Computed values

| crystal | symmetry | system | functional | E<sub>vac</sub> − E<sub>CBM</sub> [eV] |
|---|---|---|---|---|
| copper chromium selenide (Cu<sub>2</sub>CrSe<sub>4</sub>) | I-42m | two-dimensional (2D) nanosheet, 1 layer | rVV10 | 4.87 |